* monoclinic Ca2MnIrO6 [P21/m]: r2SCAN+U magnetization M 0.20 μ_B/atom
* monoclinic Rb6BrF5 [C2/m]: r2SCAN+rVV10 electron effective mass at 10° from [101] 0.47 mₑ, effective mass of electrons in the plane perpendicular to that direction 0.46 mₑ